PBE+D3(BJ) run on CrF2 (space group P21/c) finished: calculated band gap Eg = 0.81 eV